the aqueous conversion of [Zn(H3SiO4)(OH)(H2O)4] (octahedral, singlet, ligand bound by 1 O, protonated at O ×3) to [Zn(H3SiO4)(OH)(H2O)3] (trigonal bipyramidal, singlet, ligand bound by 1 O, protonated at O ×3) (balanced by liquid water; ligand, in any protonation state: silicate) was studied in LC-ωPBE-D3(BJ)/SMD//B3LYP-D4 with no outer waters (remark: not checked against measurements), where its standard Gibbs energy change at 25 °C equals -8.1 kJ/mol.